First-principles data

chalcopyrite-type CuPN₂ was studied in r2SCAN+rVV10, where its static permittivity behind the polarons equals 10.2 and its mean energy of the longitudinal polar phonons equals 102 meV.